gaseous GaC4H12NO, the monomer of Ga2(C2H6NO)2(Me)4 (C2H6NO has SMILES CN(C)[O-]), from the crystal with space group P21/c, 2 formula units per primitive cell
functional: rev-vdW-DF2
net dipole moment: 2.33 D

polar orthorhombic (Pca21) Hf0.5Zr0.5O2 with Al on 6.25% of the cation sites and compensating vacancies on 1.56% of the O sites, film orientation (111), biaxial strain +2%, one Hf15Zr15Al2O63 SQS, switching path: uniform, polar ↔ spacer layer swap
functional: r2SCAN+rVV10
remark: not checked against measurements
energy of the switched state relative to the initial state, with the dopant sites unchanged: 27.4 meV per formula unit
half of the polarisation reversal 2P_s along the c-axis: 34.7 μC/cm2
spontaneous polarization in the film thickness direction: 19.7 μC/cm2

one Sc atom on suspended single-layer 1H-WSe2 containing one W vacancy
functional: HSE06+rVV10 on r2SCAN+rVV10 geometries
remark: the same calculation in r2SCAN+rVV10 missed its lab check
maximum binding energy over all sites, relative to the free atom (positive = bound): 10.64 eV
relative energy of the permeation transition state (reference: isolated atom): -5.74 eV
energy relative to an adatom on the pristine sheet at its deepest site: -9.46 eV
transition-state energy for passing through the sheet, relative to an adatom on the pristine sheet: -4.56 eV

BF on Pt(111)
functional: rev-vdW-DF2
net Bader charge of the adsorbate: 0.44 e
adsorbate-induced work function change, one adsorbate per 1.29 nm²: 0.10 eV
highest harmonic vibrational frequency of the adsorbate: 1282 cm⁻¹

the gas-phase dissociation SiEt2Cl2 → SiEtCl2 + C2H5
functional: PBE0-D3(BJ)//ωB97X-D3(BJ)
remark: not checked against measurements
D_0: 3.63 eV

In-doped layered hexagonal AlN (50% of cation sites, layers held flat), cell and ions relaxed to zero stress, single Al24In24N48 SQS cell
functional: r2SCAN meta-GGA
remark: not checked against measurements
a-axis lattice parameter: 3.505 Å
lattice constant c: 4.634 Å

gas-phase dissociative electron attachment e⁻ + Ti(OtBu) → Ti⁻ + OtBu
functional: PBE0-D3(BJ)//ωB97X-D3(BJ)
remark: not checked against measurements; a ground state's spin is unsure
thermodynamic energy threshold E_thr at 0 K: 3.67 eV

amorphous In-Ga-Zn oxide (In:Ga:Zn = 1:3:2), Zn atom (bonded to 4 O; 3.85 Å from the defect) at an O vacancy (charge +2; the missing O was bonded to 1 In, 1 Ga and 2 Zn; nearest metals In at 2.4 Å, Zn at 2.5 Å, Zn at 2.8 Å, Ga at 3.0 Å and Ga at 3.3 Å)
functional: LAK on r2SCAN geometries
remark: such values missed their lab check; a learned potential made the glass
C_Q (e²qQ/h) of ⁶⁷Zn: 26.3 MHz

gas-phase dissociative electron attachment e⁻ + SiH3(iPr) → SiH3 + iPr⁻
functional: CCSD(T)//ωB97X-D3(BJ)
remark: not checked against measurements
thermodynamic energy threshold E_thr at 0 K: 3.66 eV

amorphous In-Ga-O with In:Ga = 1:1, O atom (bonded to 2 In and 1 Ga; 3.68 Å from the defect) at an O vacancy holding two H (charge +2; as one H on metal and a hydroxyl; the missing O was bonded to 1 In and 2 Ga; nearest metals In at 2.0 Å, Ga at 2.2 Å, Ga at 2.2 Å, Ga at 3.2 Å and In at 3.3 Å)
functional: HSE06 on r2SCAN geometries
remark: such values missed their lab check; a learned potential made the glass; the structure isn't a minimum in HSE06
NQCC C_Q for ¹⁷O: 5.17 MHz

the gas-phase dissociative ionization e⁻ + TaMeCl3 → TaMeCl2 + Cl⁺ + 2 e⁻
functional: B2GP-PLYP-D3(BJ)//ωB97X-D3(BJ)
remark: not checked against measurements; a ground state's spin is unsure
thermodynamic energy threshold E_thr at 0 K: 17.58 eV

Si(111) with one H on each top Si atom, etch step (*Si)GeH(OH)2 + H2O(g) → *SiH + GeH(OH)3(g) (H2O breaking the last Ge-Si back bond), cell area 1.15 nm²
functional: transition-state theory on rev-vdW-DF2//r2SCAN+rVV10
remark: r2SCAN+rVV10 missed its lab check on barriers
log10 of the gas-surface reaction rate per open site in s⁻¹ at 1 Torr and 25 °C, gas phase as the initial state: -21.3
log10 of the gas-surface reaction rate per open site in s⁻¹ at 1 Torr and 250 °C, gas phase as the initial state: -11.4
log10 of the gas-surface reaction rate per open site in s⁻¹ at 1 Torr and 600 °C, gas phase as the initial state: -6.0
log10 of the rate constant (s⁻¹) from the adsorbed state at 25 °C: -15.9
log10 of the rate constant (s⁻¹) from the adsorbed state at 250 °C: -3.9
log10 of the rate constant (s⁻¹) from the adsorbed state at 600 °C: 2.5

the reaction SiH2F* → SiHF* + H* on Ir(211)
functional: harmonic transition-state theory on RPBE//rev-vdW-DF2
remark: the saddle is mainly another motion than the bond's breaking
log10 of the reverse rate coefficient in s⁻¹ per surface site at 300 °C, for unit coverages of the reacting species: 0.5

gas-phase ion-pair formation e⁻ + TiCpMe → TiMe⁺ + Cp⁻ + e⁻
functional: r2SCAN-D4//ωB97X-D3(BJ)
remark: not checked against measurements
thermodynamic energy threshold E_thr at 0 K: 9.00 eV

decomposition step of surface-bound cyclic CH2CH2CH2CH2CH2CH2CHCH to cyclic CH2CH2CH2CHCH2CH2CHCH plus adsorbed H on Ru(0001)
functional: harmonic transition-state theory on r2SCAN+rVV10//rev-vdW-DF2
remark: the same calculation in rev-vdW-DF2 missed its lab check on barriers
log10 of the forward rate constant in s⁻¹ at 200 °C: 6.7
log10 of the forward rate constant in s⁻¹ at 300 °C: 7.7
log10 of the forward rate constant in s⁻¹ at 400 °C: 8.4
log10 of the reverse rate coefficient in s⁻¹ per surface site at 300 °C, for unit coverages of the reacting species: 5.0
log₁₀ of the surface reaction probability per collision from the gas phase at 300 °C: 0.0

HfSiO4 glass, reaction Si-O + H2 → Si-H + H-O of one molecule with one Si-O bond, a single typical 1.61 Å bond between the attacked Si (bound to 4 O) and the leaving O (bound to 2 Si, bond angle 136°)
functional: r2SCAN+rVV10
remark: barely checked against measurements; a learned potential made the glass; probably about 0.2 eV too low, to judge by coupled cluster on molecules; the search is unsure in glasses with a metal; the highest of 2 saddles; the attacked bond doesn't fully break; a higher saddle may lie on the way
relative TS energy ΔETS (w.r.t. the gas-phase reactant and guest-free glass): 2.55 eV
activation barrier ΔE‡ referenced to the molecule's most stable precursor state at the bond: 2.60 eV

V_O with added H near the a-Al2O3/a-InGaZnO4 interface, within non-crystalline InGaZnO4, 1.6 Å from interface no. 2
functional: r2SCAN meta-GGA
remark: one site in one model; includes a wider rearrangement of the stack; a lower structure may be missing; the passivant doesn't stay bonded at the defect; an unsure charge correction; its depth differs with its charge; not checked against measurements
binding energy of H relative to a free H atom (positive if bound), Fermi level at the VBM of amorphous InGaZnO4: 4.51 eV
dissociation energy for release of a free H atom, EF at midgap of a-InGaZnO4: 3.75 eV
binding energy of H relative to a free H atom (positive if bound), Fermi level at the CBM of amorphous InGaZnO4: 3.00 eV

a-In2O3 with interstitial O, charge 0, as a peroxide ion, with O bonded to In at 2.13 Å, In at 2.21 Å, and O bonded to In at 2.18 Å, In at 2.28 Å
functional: r2SCAN meta-GGA
remark: a learned potential made the glass
bond length d(O-O): 1.474 Å
harmonic frequency of the defect's highest localized mode with the host clamped: 864 cm⁻¹
mean Bader atomic charge QB of the specified O atoms: -0.70 e

polar orthorhombic (Pca21) HfO2 with Ba on 3.12% of the cation sites and compensating vacancies on 1.56% of the O sites, (001) film, biaxial strain ε = -3%, one quasi-random cation arrangement in a Hf31BaO63 cell
functional: DFT-LDA
remark: not checked against measurements
direction-averaged clamped-strain static permittivity: 19.8
static dielectric constant normal to the film at fixed strain: 21.6
one third of the trace of the optical dielectric tensor: 5.18
κ along the long axis a (static, fixed strain): 17.5
ε22(0), electronic plus ionic, at fixed strain: 20.3
ε33^S (static, polar axis c): 21.6

low quartz (silica), platinum interstitial defect (Pt_i), charge +1, spin 1/2, about C2 symmetry, nucleus: Si with 4 O at 1.59 to 1.67 Å, 2.78 Å from the atom with the most spin, mean of 2 alike
functional: DD-PBE0 on HSE06 geometries
remark: the isotropic part lacks core polarization
isotropic HFCC of ²⁹Si: 2.85 MHz
anisotropic part b of the silicon-29 hyperfine interaction (where A∥ = a + 2b): -0.47 MHz

H/Si(001)-(2×1), reaction H* + H* → H2(g) (recombinative desorption) at neighbouring atoms of two dimers in one row (Si-H and C-H), surface supercell of 2.36 nm²
functional: RPBE//r2SCAN+rVV10
remark: r2SCAN+rVV10 missed its lab check on barriers
activation energy: 2.98 eV
reverse barrier from the adsorbed products: 0.47 eV

gas-phase dissociative ionization e⁻ + AsMe2(NCO) → AsMe2 + NCO⁺ + 2 e⁻
functional: B2GP-PLYP-D3(BJ)//ωB97X-D3(BJ)
remark: not checked against measurements
thermodynamic energy threshold E_thr at 0 K: 15.32 eV

HfO2 (hafnium oxide), lattice O atom given an initial recoil energy, monoclinic baddeleyite structure, axes a < b < c, β = 99°, bonded to 4 Hf, 192-atom cell at 0 K, kicked along [1 0.07 0.37], 61° from pointing at a bonded neighbour, on a line that passes 0.9 Å from the O atom 2.8 Å ahead, one trajectory after a recoil of 27.1 eV
functional: r2SCAN molecular dynamics
time of maximum potential energy: 19.2 fs
distance between the recoiling atom and its original site at the time of maximum PE: 2.62 Å
minimum Hf–Hf distance reached in the cell: 2.91 Å
d_min(Hf–O) reached in the cell: 1.48 Å
minimum O–O distance reached in the cell: 1.22 Å

3R-molybdenum disulfide, chromium substitutional on molybdenum (CrMo)
functional: r2SCAN+rVV10 with HSE06 band edges
remark: this method missed its lab check on levels
zero-phonon line (ZPL) for hole capture at q = -1: 1.05 eV
E_rel (h⁺ capture at q = -1): 0.13 eV
mean phonon energy of the q → q + 1 hole-capture transition with q = -1: 31 meV
lower-bound estimate of the Huang–Rhys parameter S for hole trapping in charge state -1: 4.1
classical barrier for nonradiative hole capture in charge state -1: 1.66 eV
photoluminescence linewidth at 300 K for recombination of a valence-band hole with the defect in charge state -1: 0.20 eV